formula, space group, case, theory, result, measured
P4O7, Cc, -, r²SCAN+D4, crystal density 2.45 g/cm³; energy above the lowest-energy combination of other phases 131 meV/atom, -
PdCuF6, P-1, -, r2SCAN, total magnetic moment per atom 0.12 μ_B/atom, -
Ba2NaO, Cmme, -, HSE06, crystal density 2.88 g/cm³, -
Al2SiO2N2, Pm, -, r2SCAN, mean atomic volume 11.2 Å3/atom, -
GaMnSc, Imma, -, r2SCAN, mean atomic volume 17.1 Å3/atom, -
CoSO4F, C2/c, -, a test of r²SCAN+U's magnetic order (no splitting calculated), mean AM spin splitting at the HSE06 level 0.000 eV, -
Bi4Ge3O12, I-43d, -, HSE06, heat of formation -1.47 eV/atom, -
Ag2Te, Im-3m, -, PBE, heat of formation 0.10 eV/atom, Ag2Te (P21/c): formation enthalpy = -37.2 kJ/mol (298 K)
VRbF3, P63/mmc, element: V, r²SCAN+U (U by linear response), energy gap at the r²SCAN+U level with its own on-site U and no intersite V 5.23 eV, -
La2SiO4Se, P2/c, -, PBE, calculated bandgap energy 1.85 eV, -
CrO2, P41212, -, r²SCAN+U, heat of formation -1.80 eV/atom, "CrO2 (P42/mnm): formation enthalpy = -582 kJ/mol, or -2.01 eV/atom (298 K)"
YNiP, P63/mmc, -, PBE, heat of formation -1.25 eV/atom, -
Au3Cs4I13, Im-3, -, HSE06, calculated Eg^dir 0.58 eV, -
BiAgK2, P63/mmc, -, r²SCAN+rVV10, bulk modulus 20 GPa, -
CaKBr3, Cmcm, -, PBE, crystal density 3.14 g/cm³; energy above the lowest-energy combination of other phases -9 meV/atom; cohesive energy of the solid 3.34 eV/atom, -
AgTlTe, Pnma, -, PBE, heat of formation -0.21 eV/atom, "formation enthalpy = -63.6 kJ/mol (298 K, EMF)"
ScGd3O6, R-3, -, PBE, max. atomic moment 6.78 μB; magnetization 0.00 T; energy of the lowest non-ferromagnetic order relative to the ferromagnetic state -7 meV per magnetic atom, -
Tc2Pt, P-62m, -, PBE, total magnetic moment per atom 0.00 μ_B/atom, -
LaThI6, Pm, -, r²SCAN+rVV10, total magnetic moment per atom 0.01 μ_B/atom, -
FeMn2NiO6, R3, -, r2SCAN, mean atomic volume 9.6 Å3/atom, -
Cs2Co2O5, Cmc21, -, r²SCAN+U, max. atomic moment 2.77 μB; magnetization 0.00 T; energy of the lowest non-ferromagnetic order relative to the ferromagnetic state -430 meV per magnetic atom, -
Ca2PbS3, Immm, -, r2SCAN, calculated Eg^dir 2.52 eV, -
Zr2UO6, Pmmn, -, r²SCAN+rVV10, mean discharge potential against lithium with a lower cut-off of 0.05 V 0.44 V; specific capacity Q for Li at potentials ≥ 0.05 V 262 mAh/g; volume change on Li uptake down to 0.05 V 46 %, -
Mn2CaBaO6, C2221, -, PBEsol, calculated Eg^dir 1.71 eV, -